Computed values

Within GGA-PBE, a neutral Hf vacancy in C15 HfCo2 (space group Fd-3m) (24-atom cell) is found to have an average nearest-neighbor outward relaxation at the defect site of -0.043 Å and a greatest distance moved by any host atom of 0.463 Å.
A neutral In-on-Sc antisite in Al1 In1 N3 Sc1 (space group No. 156) (periodic cell with 24 atoms) was studied in r²SCAN, where its average nearest-neighbor outward relaxation at the defect site equals 0.039 Å and its greatest distance moved by any host atom equals 0.045 Å.
Within r²SCAN, a neutral Si-on-Ti antisite in TiPtSi (space group Pnma) (24-atom cell) is found to have an average nearest-neighbor outward relaxation at the defect site of 0.011 Å and a greatest distance moved by any host atom of 0.213 Å.
Within r²SCAN, a neutral Al-site vacancy in NiAs-type AlAs (space group No. 194) (periodic cell with 72 atoms) is found to have an average nearest-neighbor outward relaxation at the defect site of 0.044 Å and a greatest distance moved by any host atom of 0.259 Å.
Within r²SCAN, a neutral Sc-on-In antisite (site 1 of 3) in In1 N2 Sc1 (space group No. 156) (periodic cell with 36 atoms) is found to have an average nearest-neighbor outward relaxation at the defect site of -0.036 Å and a greatest distance moved by any host atom of 0.058 Å.
Within GGA-PBEsol, a neutral N-site vacancy (site 1 of 2) in C1 Hf4 N3 (space group No. 166) (periodic cell with 32 atoms) is found to have an average nearest-neighbor outward relaxation at the defect site of 0.036 Å and a greatest distance moved by any host atom of 0.041 Å.
Within GGA-PBE, a neutral Ge-site vacancy in C2 Ge1 Pb3 (space group No. 156) (periodic cell with 24 atoms) is found to have an average nearest-neighbor outward relaxation at the defect site of -0.334 Å and a greatest distance moved by any host atom of 0.721 Å.
A neutral Te-on-Se antisite (site 1 of 2) in Mo2 S1 Se2 Te1 (space group No. 156) (periodic cell with 24 atoms) was studied in PBE+D3(BJ), where its average nearest-neighbor outward relaxation at the defect site equals 0.043 Å and its greatest distance moved by any host atom equals 0.045 Å.
Within GGA-PBEsol, a neutral P-site vacancy in P1 Ti1 (space group No. 225) (periodic cell with 32 atoms) is found to have an average nearest-neighbor outward relaxation at the defect site of 0.143 Å and a greatest distance moved by any host atom of 0.143 Å.
A neutral Hf-on-Ti antisite in Al1 C4 Hf2 Ti1 (space group No. 47) (periodic cell with 32 atoms) was studied in LDA, where its average nearest-neighbor outward relaxation at the defect site equals 0.058 Å and its greatest distance moved by any host atom equals 0.065 Å.
Within r²SCAN, a neutral C-site vacancy in C2 Nb1 Ta1 (space group No. 166) (periodic cell with 28 atoms) is found to have an average nearest-neighbor outward relaxation at the defect site of 0.105 Å and a greatest distance moved by any host atom of 0.111 Å.
A neutral P-on-Ga antisite in Al1 Ga1 P2 (space group No. 115) (periodic cell with 32 atoms) was studied in GGA-PBE, where its average nearest-neighbor outward relaxation at the defect site equals 0.039 Å and its greatest distance moved by any host atom equals 0.039 Å.
A neutral Se-on-Sn antisite (next to 5 S and 1 Se) in Zr2Sn2S5Se3 (space group Cm) (24-atom cell) was studied in r²SCAN, where its average nearest-neighbor outward relaxation at the defect site equals -0.036 Å and its greatest distance moved by any host atom equals 0.213 Å.
A neutral Ta-on-Nb antisite (site 2 of 2) in N4 Nb3 Ta1 (space group No. 187) (periodic cell with 32 atoms) was studied in r²SCAN, where its average nearest-neighbor outward relaxation at the defect site equals -0.014 Å and its greatest distance moved by any host atom equals 0.015 Å.
Within GGA-PBEsol, a neutral O-site vacancy (4-fold site) in hexagonal La2O3 (space group No. 164) (periodic cell with 30 atoms) is found to have an average nearest-neighbor outward relaxation at the defect site of 0.070 Å and a greatest distance moved by any host atom of 0.117 Å.
A neutral S-site vacancy (site 2 of 4) in Mo3 S8 W1 (space group No. 44) (periodic cell with 24 atoms) was studied in r²SCAN+D3(BJ), where its average nearest-neighbor outward relaxation at the defect site equals -0.025 Å and its greatest distance moved by any host atom equals 0.037 Å.
Within PBE+D3(BJ), a neutral Hf-site vacancy (site 2 of 2) in Hf3 Se8 Zr1 (space group No. 12) (periodic cell with 24 atoms) is found to have an average nearest-neighbor outward relaxation at the defect site of -0.045 Å and a greatest distance moved by any host atom of 0.080 Å.
Within GGA-PBEsol, a neutral Eu-site vacancy in B6 Eu1 (space group No. 221) (periodic cell with 28 atoms) is found to have an average nearest-neighbor outward relaxation at the defect site of -0.010 Å and a greatest distance moved by any host atom of 0.010 Å.
A neutral C-site vacancy in C1 Hf1 N1 Ti1 (space group No. 160) (periodic cell with 64 atoms) was studied in GGA-PBE, where its average nearest-neighbor outward relaxation at the defect site equals 0.120 Å and its greatest distance moved by any host atom equals 0.158 Å.
Within r²SCAN, a neutral P vacancy in B3N2P (space group P3m1) (24-atom cell) is found to have an average nearest-neighbor outward relaxation at the defect site of -0.064 Å and a greatest distance moved by any host atom of 0.207 Å.
Within GGA-PBE, a neutral Au-site vacancy in Au1 O2 Y1 (space group No. 194) (-1.5% biaxial strain in the (0001) plane, 32-atom supercell) is found to have an average nearest-neighbor outward relaxation at the defect site of 0.137 Å and a greatest distance moved by any host atom of 0.137 Å.
A neutral Zn-site vacancy (site 2 of 2) in 4H-ZnS (periodic cell with 32 atoms) was studied in GGA-PBE, where its average nearest-neighbor outward relaxation at the defect site equals -0.025 Å and its greatest distance moved by any host atom equals 0.070 Å.
A neutral C-site vacancy (4-fold site) in C2 Si1 Ta1 (space group No. 186) (periodic cell with 32 atoms) was studied in GGA-PBEsol, where its average nearest-neighbor outward relaxation at the defect site equals -0.024 Å and its greatest distance moved by any host atom equals 0.449 Å.
Within GGA-PBE, a neutral Ga-site vacancy (site 2 of 3) in Al1 Ga3 In2 Sb6 (space group No. 156) (periodic cell with 36 atoms) is found to have an average nearest-neighbor outward relaxation at the defect site of -0.334 Å and a greatest distance moved by any host atom of 0.719 Å.
Within rev-vdW-DF2, a neutral Te-on-Mo antisite in MoSTe (space group P-3m1) (under +3% of biaxial strain in the (0001) plane (on the ordered crystal's own axes), 24-atom cell) is found to have an average nearest-neighbor outward relaxation at the defect site of 0.227 Å and a greatest distance moved by any host atom of 0.320 Å.
A neutral Sn-on-Se antisite (next to 3 Sn) in Pt1 Se4 Sn1 (space group No. 164) (periodic cell with 24 atoms) was studied in r²SCAN+D3(BJ), where its average nearest-neighbor outward relaxation at the defect site equals 0.003 Å and its greatest distance moved by any host atom equals 0.067 Å.
A neutral Nb-site vacancy (site 1 of 2) in N2 Nb1 Ta1 (space group No. 25) (periodic cell with 24 atoms) was studied in GGA-PBEsol, where its average nearest-neighbor outward relaxation at the defect site equals 0.078 Å and its greatest distance moved by any host atom equals 0.110 Å.
Within GGA-PBE, a neutral Gd-site vacancy in Gd1 H6 La1 (space group No. 166) (periodic cell with 32 atoms) is found to have an average nearest-neighbor outward relaxation at the defect site of 0.189 Å and a greatest distance moved by any host atom of 0.207 Å.
Within GGA-PBEsol, a neutral Pb-site vacancy in Pb2 S1 Se1 (space group No. 166) (periodic cell with 28 atoms) is found to have an average nearest-neighbor outward relaxation at the defect site of 0.106 Å and a greatest distance moved by any host atom of 0.157 Å.
Within GGA-PBEsol, a neutral Co-site vacancy (site 1 of 2) in Al3 Co1 Ni1 Rh1 (space group No. 71) (periodic cell with 24 atoms) is found to have an average nearest-neighbor outward relaxation at the defect site of -0.069 Å and a greatest distance moved by any host atom of 0.090 Å.
Within r²SCAN, a neutral Mo-on-W antisite in TaWMo (space group I4mm) (27-atom cell) is found to have an average nearest-neighbor outward relaxation at the defect site of -0.003 Å and a greatest distance moved by any host atom of 0.005 Å.
A neutral Al vacancy in Pt3Al (space group P4/mbm) (32-atom cell) was studied in GGA-PBEsol, where its average nearest-neighbor outward relaxation at the defect site equals -0.032 Å and its greatest distance moved by any host atom equals 0.104 Å.